DFT results

- freestanding AlN thin film with (112̄0) orientation and 7 cation layers derived from the wurtzite structure (P63mc), without adsorbed species: r2SCAN+rVV10 (remark: this method missed its lab check) Δd_1,2/d_bulk (cation layers counted from the surface, average of both surfaces) -15.0 %, Δd_2,3/d_bulk (cation layers counted from the surface, average of both surfaces) 3.8 %, Δd_3,4/d_bulk (cation layers counted from the surface, average of both surfaces) -0.6 %
- clean monoclinic HfO₂(001), ordered monolayer of the thiol C11H24S (R-SH → RS* + H*, R = undecyl, H* on a surface anion), molecules packed at 3.79 per nm², 1 to a cell: optB88-vdW on rev-vdW-DF2 geometries (remark: not checked against measurements) average reaction energy per adsorbate (uncoated surface and gas as reference, negative = favourable) -2.77 eV
- polar orthorhombic Hf₀.₅Zr₀.₅O₂ (space group 29) with a cation-site Ti fraction of 12.5%, cell and ions relaxed to zero stress, single Hf₁₄Zr₁₄Ti₄O₆₄ SQS cell, single-domain state, 1 along the long axis, 3 along P measured from the fluorite phase: r2SCAN+rVV10 unrelaxed-ion elastic constant C33 442 GPa
- the reaction SiHOC(CH3)(CHC(CH3)(O))* → SiOC(CH3)(CHC(CH3)(O))* + H* on Ni(111): rev-vdW-DF2 (remark: not checked against measurements) surface reaction energy ΔE, each adsorbate in its own cell -0.14 eV
- dissociation step *RhH(CO)₂ → *RhH(CO) + *CO on the (111) facet of Rh: harmonic transition-state theory on rev-vdW-DF2 (remark: this method missed its lab check on barriers) log10 of the forward rate constant in s⁻¹ at 200 °C 10.3, log10 of the forward rate constant in s⁻¹ at 300 °C 10.8, log10 of the forward rate constant in s⁻¹ at 400 °C 11.2, log₁₀(k_−1/s⁻¹), reverse step, per site with θ = 1 for each reacting adsorbate, T = 300 °C 10.8
- α-cristobalite SiO₂(101) with a single-silanol surface concentration of 4.9 × 10¹⁴ cm⁻², reaction O-SiH(NMe2)2* + NH2 → O-Si(NMe2)2* + NH3 (hydrogen abstraction by a radical; following O-H* + SiH(NMe2)3 → O-SiH(NMe2)2* + HNMe2; the grafted Si is bonded to one O of the surface), 1.63 nm² surface cell: RPBE//r2SCAN+rVV10 (remark: not checked against measurements; no other adsorption site was searched) pre-reaction adsorption energy (negative = energetically favorable) -0.21 eV
- Ru(cyclo[CCHCHCHCH]) adsorbed on Ru(0001) precovered with 3.9 CN per nm², 1.02 nm² surface supercell: rev-vdW-DF2 (remark: this method missed its lab check on clean surfaces; it binds differently on the clean surface) adsorption energy penalty vs. the clean surface (positive = weaker binding) -0.15 eV
- gaseous CoBr2⁺, quintet, cation of: cobalt dibromide: ωB97X-D3(BJ) (remark: a ground state's spin is unsure) center-to-ligand Co-Br separation 2.181 angstrom, Br–Co–Br interatomic angle 179 °
- decomposition of adsorbed HCl to Cl and H adatoms on Si-terminated tetragonal-phase MoSi₂(112) already carrying 14.5 O adatoms per square nanometer, 1.24 nm² surface supercell: r2SCAN+rVV10//rev-vdW-DF2 (remark: the same calculation in rev-vdW-DF2 missed its lab check on clean surfaces' barriers; the surface itself rearranges; the layer has a lower arrangement that the search missed; the layer rearranges into a higher form than its reference, and a lower one may exist; may include a further rebuilding of the surface) activation energy from the adsorbed reactant 0.71 eV
- non-crystalline In–Ga–Zn oxide with [In]:[Ga]:[Zn] = 3:1:2, O atom (bonded to 1 In and 3 Zn; 3.48 Å from the defect) at an O vacancy (charge 0; the missing O was bonded to 3 In; nearest metals In at 1.3 Å, In at 1.9 Å, In at 2.6 Å, In at 3.6 Å and Zn at 3.8 Å): HSE06 on r2SCAN geometries (remark: such values missed their lab check; a learned potential made the glass) C_Q(¹⁷O) 1.58 MHz
- elementary step CH₃CH₂I* → CH₂CH₂I* + H* on CH₂CHCH₂-covered Mo(110) with 2.7 preadsorbed CH₂CHCH₂ per nm², 1.12 nm² surface supercell: optB88-vdW//rev-vdW-DF2 (remark: not checked against measurements) surface reaction energy ΔE, each adsorbate in its own cell 0.09 eV
- gas-phase dissociation Rh(NMe2) → Rh + NMe2: PBE0-D3(BJ)//ωB97X-D3(BJ) (remark: not checked against measurements; a ground state's spin is unsure; an atom's spin-orbit lowering may be too small) bond strength (BDE, 0 K) 2.13 eV
- polar orthorhombic (Pca21) ZrO2 with Y on 6.25% of the cation sites, Ti on 3.12% of the cation sites and compensating vacancies on 1.56% of the O sites, stress-free, one quasi-random Zr29Y2TiO63 cell, uniform polarization reversal with the polar and spacer layers swapping roles: r2SCAN meta-GGA (remark: not checked against measurements) transition-state energy for polarization switching, relative to the initial polar state 21.7 meV per formula unit, energy of the switched state relative to the initial state, with the dopant sites unchanged 7.7 meV per formula unit, ferroelectric polarization Ps along c, half of the total reversal 2P_s 45.2 μC/cm2
- low-density amorphous structure of InGaZnO₄ at 5.24 grams per cubic centimetre, In atom (bonded to 5 O at 2.06 to 2.23 Å), non-defective cell, melt-quench realization 1: HSE06 on r2SCAN geometries (remark: such values missed their lab check, which had only other elements; a learned potential made the glass) C_Q (e²qQ/h) of ¹¹⁵In 211 MHz
- gas-phase dissociative electron attachment e⁻ + BH2(NHMe) → BH(NHMe)⁻ + H: ωB97M-V//ωB97X-D3(BJ) (remark: not checked against measurements) Eth (thermochemical, 0 K) 4.57 eV
- surface reaction CH₃CHCHC_ads → CH₃CCHC_ads + H_ads on IrAl(110), Al/Ir termination: optB88-vdW//rev-vdW-DF2 (remark: not checked against measurements) surface reaction energy ΔE, each adsorbate in its own cell 0.13 eV
- pristine NiAl (110) facet, O atom (in OH; bonded to H, and to 2 Al and Ni of the surface; one of 2 alike) of reacted H2O2 (split into 2 × OH (on Al and Ni)), adsorbed at an areal density of 1.08/nm²: PBEsol ΔSCF on r2SCAN+rVV10 geometries (remark: its lab check passed, but had no case like this; other products may be lower) Fermi-referenced O 1s XPS binding energy calibrated to a single measured peak 532.68 eV
- Ca3AuN (Pm-3m), r2SCAN structure: HSE06 hybrid DFT G/A (ballistic) across (001) 0.321 ×10¹⁵ S/m², G/A (ballistic) across (110) 0.375 ×10¹⁵ S/m², G/A (ballistic) across (111) 0.405 ×10¹⁵ S/m²
- O-precovered W(110) (θ = 0.5 ML, threefold hollows, 2×1 structure), MoF6 adsorbed, 1.13 nm² surface unit cell: optB88-vdW//r2SCAN+rVV10 (remark: not checked against measurements; includes a rearrangement of the surface) ΔE_ads for the molecularly adsorbed state (negative = stable) -1.34 eV
- isolated Kr⁰–Sn⁰ atom pair, lowest-energy state found, with respect to the isolated atoms: scalar-relativistic MP2 (remark: not checked against measurements) pair interaction energy at an interatomic distance of 2.6 Å 0.494 eV, pair interaction energy at an interatomic distance of 2.8 Å 0.163 eV, pair interaction energy at an interatomic distance of 3 Å 0.013 eV, pair interaction energy at an interatomic distance of 3.25 Å -0.055 eV
- free-standing monolayer MoSSe (Janus 2H): rev-vdW-DF2 (remark: such values missed their lab check) VBM relative to the vacuum level -5.86 eV
- amorphous Si3N4 with 4.3 NH2 and 4.3 NH per nm², reaction Mo(CO)6 → Mo(CO)5* + CO at a full inhibitor layer of acetylacetone (enol) (bound by Hacac + NH2* → C5H7O2* + NH3; 3.4 per nm²), 1.16 nm² cell, gas at 10 Pa: transition-state theory on rev-vdW-DF2//r2SCAN+rVV10 (remark: not checked against measurements; from a constrained structure, not a true saddle; its edge-sharing tetrahedra may be unusually reactive; one patch of a glass that a learned potential made; the final products' energy is unknown; the slab has a lower form; with estimated vibrations) log10 of the net rate per site in s⁻¹ at 150 °C, ignoring competing reactions -69.8, log10 of the net rate per site in s⁻¹ at 250 °C, ignoring competing reactions -56.5, log10 of the net rate per site in s⁻¹ at 350 °C, ignoring competing reactions -47.5
- SiMe2(NMe2)2 adsorbed on bare TiN(100), non-dissociative adsorption, θ = 0.86 nm⁻²: r2SCAN+rVV10 adsorbate charge state from Bader charge analysis (net charge, electron gain negative) -0.07 e, work function change upon adsorption -0.96 eV
- hexagonal La₂O₃, V(O)-V(O) pair, charge -3, spin 3/2, on the O site with 4 La at a mean 2.39 Å and the O site with 4 La at a mean 2.39 Å, about C2h symmetry, nucleus: O with 4 La at 2.34 to 2.44 Å, 4.65 Å from the atom with the most spin, mean of 4 alike: HSE06 hybrid DFT (remark: the ground state is unsure) isotropic hyperfine interaction with the oxygen-17 nucleus -0.52 MHz, electron–nuclear dipolar coupling constant T for ¹⁷O (A∥ = A_iso + 2T) -0.46 MHz, spin density integrated over the atom's Voronoi cell 0.031 electrons, local p-channel spin population (PAW-sphere projection) 0.004 electrons
- clean (111) facet of Cu, reaction RuO4 → RuO3* + O* at a full inhibitor layer of butylphosphonic acid (bound by BuPO3H2 → PC4H10O3* + ½ H2; 5.4 per nm²), 1.48 nm² surface unit cell: r2SCAN+rVV10 (remark: not checked against measurements; a higher saddle may lie on the way; from a constrained structure, not a true saddle; the adsorbed precursor is ionized, so this holds only at about one per cell; the inhibitors move aside, over an unknown barrier) reaction barrier from the adsorbed state 1.53 eV
- non-crystalline In–Ga–Zn oxide with [In]:[Ga]:[Zn] = 1:1:2, O atom (bonded to 2 Ga and 1 Zn; 3.58 Å from the defect) at an O vacancy holding one H (charge +1; as H on metal; the missing O was bonded to 2 Ga and 1 Zn; nearest metals Ga at 1.8 Å, Ga at 2.1 Å, Ga at 3.2 Å, Zn at 3.4 Å and Zn at 3.4 Å): r2SCAN meta-GGA (remark: such values missed their lab check; a learned potential made the glass; includes a lasting rearrangement of the glass) C_Q(¹⁷O) 6.83 MHz, ηQ 0.72
- isolated slab with 6 metal-atom layers built from bulk P21/c ZrO₂ in the (1̄11) orientation, bare slab, 2 Al_Zr + 1 V_O per 44 Å² cell, Al in the 2nd cation layer: LDA on r2SCAN+rVV10 geometries (remark: not checked against measurements) dissolution energy of α-Al₂O₃ in the host, with monoclinic ZrO₂ expelled 1.059 eV per Al, dopant-induced shift in the vacuum-level step ΔE_vac (dopant side minus far side) -0.20 eV
- an O vacancy near the interface of amorphous HfO2 on amorphous InGa3Zn2O8, 0.2 Å into the amorphous HfO2 from interface 1, total charge 0, reaction: the O vacancy + H2 → 2 H on its cations: HISS + transition-state theory with a kT/h prefactor (remark: one path at one site in one model; may include a change elsewhere in the stack; the products have a lower arrangement; not checked against measurements) zero-point-corrected log10 of the reverse reaction rate in s⁻¹ at 125 °C -0.8, zero-point-corrected log10 of the reverse reaction rate in s⁻¹ at 400 °C 5.0
- the reaction Al(CH3CH(CH2)CH3)2(Cp)* → Al(CH3CH(CH2)CH3)2* + (Cp)* on Al/Rh-terminated RhAl(110): rev-vdW-DF2 (remark: this method missed its lab check; no saddle was found on the path) ΔE_max of the proposed path vs. adsorbed reactant 0.00 eV, apparent activation energy along the proposed path, relative to the reactant in the gas phase -2.57 eV
- non-crystalline In–Ga–Zn oxide with [In]:[Ga]:[Zn] = 2:2:1, O atom (bonded to 3 In and 1 Ga; to 2 In and 1 Ga without the defect; 2.71 Å from the defect) at interstitial H (charge -1; as H on metal; nearest metals In at 1.9 Å, In at 2.0 Å, Ga at 2.8 Å, Ga at 3.0 Å and In at 3.3 Å): LAK on r2SCAN geometries (remark: such values missed their lab check; a learned potential made the glass; usually not the lowest form at this charge) C_Q(¹⁷O) -2.11 MHz
- slab model of the orthorhombic Pca21 ZrO₂ (011) surface (free-standing, 8 cation layers), polar axis c, with 1 × (O added as a peroxide) on each face per 38 Å² cell, faces named by its polarization as cut: r2SCAN+rVV10 (remark: not checked against measurements; the film left that phase as it relaxed, and what it became depends on the search; rough) singlet-to-triplet excitation energy 3.7 eV
- C on O's site in a stack of amorphous SiO₂ between Ru(0001) electrodes with 1.1 more O per nm², 9.2 angstrom from the electrode's outer atomic plane at interface no. 1, inside non-crystalline SiO₂, bonding partners 2 Si, 10.5×10¹³ per square centimetre: HSE06 hybrid DFT (remark: one site in one model; includes a wider rearrangement of the stack; includes a false magnetism of the electrode; far spins add noise; not checked against measurements) formation energy at the electrode Fermi level, referenced to graphite and molecular O₂ 7.43 eV